First-principles data

Crystal & Case & Functional & Remark & Segregation energy from its most stable form, which pushes one Co off its site into an interstice, in bulk CoSi2 (negative if bound) (most stable site) [eV] \\
\hline
interstitial C at the coincidence interface of Si-terminated CoSi2(111) with N-terminated wurtzite AlN(000-1) & A = 1.10 nm² per solute, coincidence lattice of 9:13 surface meshes, azimuthal rotation 13.9°, AlN strained by 0.7% and 0.7% & RPBE & not checked against measurements; an idealized interface, with no sites tried inside the AlN; it's nearly two separate defects in one place & -1.99 \\